Calculated properties

ωB97M-V/SMD//B3LYP-D4 gives the transition state in the aqueous cleavage of the Si-C bond of Si(OH)3-C(SiH3)3 (a cluster model of SiC or SiCO) by water (3 further explicit waters, in pure water, direct path with no adduct; at this point: Si-O forms, Si-C breaks and 4 H transfers) a Wiberg index of the scissile Si–C bond to the leaving group of 0.18, a net atomic charge of the silicon centre from intrinsic atomic orbitals of 1.89 e, a q_IAO(leaving C) of -1.51 e and a Wiberg bond index (WBI) for the incipient Si–O bond of 0.64.
ωB97M-V/SMD//B3LYP-D4 gives the third transition state in the aqueous cleavage of the Si-C bond of Si(NH2)3-CH2SiH3 (a cluster model of SiCN) by acid hydrolysis with H3O⁺ (3 further explicit waters, etchant at 1 mol/L, associative path; at this point: Si-C breaks and H transfer) a Wiberg index of the scissile Si–C bond to the leaving group of 0.14, a net atomic charge of the silicon centre from intrinsic atomic orbitals of 1.80 e and a q_IAO(leaving C) of -1.17 e.
ωB97M-V/SMD//B3LYP-D4 gives the first transition state in the aqueous cleavage of the Si-C bond of Si(OH)F2-CH2SiH3 (a cluster model of SiC or SiCO) by water (3 further explicit waters, in pure water, associative path; at this point: Si-O forms) a Wiberg index of the scissile Si–C bond to the leaving group of 0.78, a net atomic charge of the silicon centre from intrinsic atomic orbitals of 1.90 e, a q_IAO(leaving C) of -1.13 e and a Wiberg bond index (WBI) for the incipient Si–O bond of 0.23.
ωB97M-V/SMD//B3LYP-D4 predicts that the first transition state in the aqueous cleavage of the Si-C bond of Si(OSiH3)2(OH)-CH3 (a cluster model of a low-k organosilicate) by water (3 further explicit waters, in pure water, associative path; at this point: Si-O forms and 2 H transfers) has a Wiberg index of the scissile Si–C bond to the leaving group of 0.78, a net atomic charge of the silicon centre from intrinsic atomic orbitals of 1.75 e, a q_IAO(leaving C) of -0.91 e and a Wiberg bond index (WBI) for the incipient Si–O bond of 0.49.